Computed values

With r²SCAN, we obtain for a (110)-oriented Rh8Ni surface (space group I4/mmm) (5.6 Å thick film) a work function of 4.97 eV.